Calculated properties

orthorhombic NaBa₃Eu₃Si₆O₂₀ [Ama2] by r²SCAN → net moment 0.5 μB/atom
tetragonal LaTc₂Al₂B [P4/mmm] by r²SCAN → net moment 0.0 μB/atom
rhombohedral Sr₃PbNiO₆ [R-3c] by r2SCAN+U → net moment 0.0 μB/atom
trigonal RbMgCrCl₆ [P312] by r2SCAN+U+rVV10 → net moment 0.3 μB/atom
orthorhombic V₂WPt₅ [Pbam] by r²SCAN → net moment 0.0 μB/atom
orthorhombic Sc₃HfGa₄ [Pmma] by r²SCAN → net moment 0.0 μB/atom
monoclinic Rb₂Pu₃IrO₁₂ [C2] by r²SCAN → net moment 0.3 μB/atom
monoclinic Cu₃PdCl₈ [C2/m] by r2SCAN+U+rVV10 → net moment 0.0 μB/atom
orthorhombic Ti₂MnSi₂ [Immm] by r²SCAN → net moment 0.0 μB/atom
tetragonal SrLaMg [I4mm] by r²SCAN → net moment 0.0 μB/atom
orthorhombic CuCdPu₂O₈ [Cmmm] by r2SCAN+U → net moment 0.0 μB/atom
Li2CoGaF8 [Cmmm] by r2SCAN+U → net moment 0.0 μB/atom
monoclinic V₃Mo₂Cr₂ [C2/m] by r²SCAN → net moment 0.0 μB/atom
monoclinic Li₂MnSbSe₄ [P2/m] by r²SCAN → net moment 0.5 μB/atom
monoclinic Cs₃Sr₂UO₆ [C2/m] by r2SCAN+U → net moment 0.1 μB/atom
double perovskite La₂FeCrO₆ [P2₁/c] by r2SCAN+U → net moment 0.2 μB/atom
tetragonal Hf₂FeCoIr₂Al₂ [P-4m2] by r²SCAN → net moment 0.0 μB/atom
orthorhombic NiPd₆Al₂ [Fmmm] by r²SCAN → net moment 0.0 μB/atom
hexagonal Cs₂HgF₆ [P6₃mc] by r²SCAN → net moment 0.0 μB/atom
tetragonal Cu₂FeI₄ [I-42m] by r2SCAN+U+rVV10 → net moment 0.0 μB/atom
orthorhombic Y₁₁Mg₉Pd₄ [Cmmm] by r²SCAN → net moment 0.0 μB/atom
triclinic EuVO₂(SeO₃)₂ [P-1] by r²SCAN → net moment 0.5 μB/atom
rhombohedral CrZrSe₃ [R-3] by r²SCAN → net moment 0.8 μB/atom
orthorhombic TiSbSe₃ [Pnma] by r2SCAN+rVV10 → net moment 0.2 μB/atom
BaNbV2O8 [C2/m] by r2SCAN+U → net moment 0.1 μB/atom
L21 Pd₂MnAl by r²SCAN → net moment 1.1 μB/atom
hexagonal Y₅In₄ [P6₃/mcm] by r²SCAN → net moment 0.1 μB/atom
Li2MnHf2Se6 [C2/m] by r²SCAN → net moment 0.0 μB/atom
tetragonal YCrGa₅ [P4/mmm] by r²SCAN → net moment 0.4 μB/atom
tetragonal CrPd₆Sb [P4/mmm] by r²SCAN → net moment 0.0 μB/atom
Ni12Pt3Cu [P4/mmm] by r²SCAN → net moment 0.6 μB/atom
Nb3Cl8 [R-3m] by r2SCAN+rVV10 → net moment 0.0 μB/atom